DFT results

1. PbSnTe2 (P4/mmm, No. 123), V_Pb: HSE06 (0/-) thermodynamic transition level above the valence band edge 0.00 eV, (0/-) thermodynamic transition level below the conduction band edge 0.28 eV, (-/2-) thermodynamic transition level above the valence band edge 0.00 eV, (-/2-) thermodynamic transition level below the conduction band edge 0.28 eV
2. Cd3Cl8Hg (R-3m, No. 166), Mn_Cd: HSE06 (+/0) thermodynamic transition level above the valence band edge 0.81 eV, (+/0) thermodynamic transition level below the conduction band edge 2.97 eV, (0/2-) thermodynamic transition level above the valence band edge 3.68 eV, (0/2-) thermodynamic transition level below the conduction band edge 0.10 eV
3. zinc phosphorus trisulfide (C2/m, No. 12), H_i: DD-RSH-CAM (+/-) thermodynamic transition level above the valence band edge 2.06 eV, (+/-) thermodynamic transition level below the conduction band edge 1.65 eV
4. Sc6WO12 (R-3), Mg on Sc's site: HSE06 (2+/+) thermodynamic transition level above the valence band edge 0.75 eV, (2+/+) thermodynamic transition level below the conduction band edge 3.91 eV, (+/-) thermodynamic transition level above the valence band edge 1.11 eV, (+/-) thermodynamic transition level below the conduction band edge 3.55 eV
5. C-type yttrium oxide, H_i-V_Y: HSE06 (remark: the host may rearrange around v_Y–H_i(+2); the host may rearrange around v_Y–H_i(+1)) (2+/+) thermodynamic transition level above the valence band edge 0.68 eV, (2+/+) thermodynamic transition level below the conduction band edge 4.98 eV
6. BeZnSn2As4 (I-4), Cr on Sn's site, site 2d at 0 0.5 0.75: r2SCAN with HSE06 band edges (0/-) thermodynamic transition level above the valence band edge 0.45 eV, (0/-) thermodynamic transition level below the conduction band edge 0.70 eV, (-/2-) thermodynamic transition level above the valence band edge 1.09 eV, (-/2-) thermodynamic transition level below the conduction band edge 0.06 eV
7. CaAl2Si2-type BaCd2As2 (P-3m1), K on Ba's site: r2SCAN+rVV10 with HSE06 band edges (0/-) thermodynamic transition level above the valence band edge 0.01 eV, (0/-) thermodynamic transition level below the conduction band edge 0.97 eV
8. MgSe2Zn (P3m1, No. 156), V_Se, Wyckoff site 1a, x = 0, y = 0, z = 0.62: r2SCAN+rVV10 with HSE06 band edges (remark: further charges may be stable) (2+/0) thermodynamic transition level above the valence band edge 1.81 eV, (2+/0) thermodynamic transition level below the conduction band edge 0.97 eV, (0/2-) thermodynamic transition level above the valence band edge 2.69 eV, (0/2-) thermodynamic transition level below the conduction band edge 0.09 eV
9. hafnium disulfide (Fd-3m, No. 227), Sc_Hf: r2SCAN with HSE06 band edges (remark: further charges may be stable) (+/-) thermodynamic transition level above the valence band edge 0.05 eV, (+/-) thermodynamic transition level below the conduction band edge 1.38 eV
10. m-hafnium oxide, Mg_Hf-Ba_Hf: PBE0 (remark: the host may rearrange around Ba_Hf–Mg_Hf(0); the host may rearrange around Ba_Hf–Mg_Hf(-2)) (0/2-) thermodynamic transition level above the valence band edge 1.61 eV
11. Ag2CaSe4Si (I222, No. 23), P_Si: r2SCAN+rVV10 with HSE06 band edges (+/-) thermodynamic transition level above the valence band edge 0.15 eV, (+/-) thermodynamic transition level below the conduction band edge 0.65 eV
12. BeO4Zn3 (Pmn21, No. 31), H_i: r2SCAN with HSE06 band edges (+/-) thermodynamic transition level above the valence band edge 3.25 eV, (+/-) thermodynamic transition level below the conduction band edge 0.24 eV
13. Bi2MgO4 (C2/m, No. 12), Mg_Bi: r2SCAN with HSE06 band edges (0/-) thermodynamic transition level above the valence band edge 0.75 eV, (0/-) thermodynamic transition level below the conduction band edge 2.48 eV
14. AgCdCuS4Si (I-4, No. 82), In_Cd: HSE06 (+/0) thermodynamic transition level above the valence band edge 1.60 eV, (+/0) thermodynamic transition level below the conduction band edge 0.52 eV, (0/-) thermodynamic transition level above the valence band edge 1.67 eV, (0/-) thermodynamic transition level below the conduction band edge 0.45 eV
15. HgIn4P4S (R3m, No. 160), Ni_In, Wyckoff site 3a, x = 0, y = 0, z = 0.4: r2SCAN+rVV10 with HSE06 band edges (+/0) thermodynamic transition level above the valence band edge 0.19 eV, (+/0) thermodynamic transition level below the conduction band edge 0.98 eV, (0/-) thermodynamic transition level above the valence band edge 0.57 eV, (0/-) thermodynamic transition level below the conduction band edge 0.60 eV
16. Mo2S3Se (P3m1, No. 156), V_S, 1b site (1/3, 2/3, 0.88): DD-RSH-CAM (0/-) thermodynamic transition level above the valence band edge 0.72 eV, (0/-) thermodynamic transition level below the conduction band edge 0.48 eV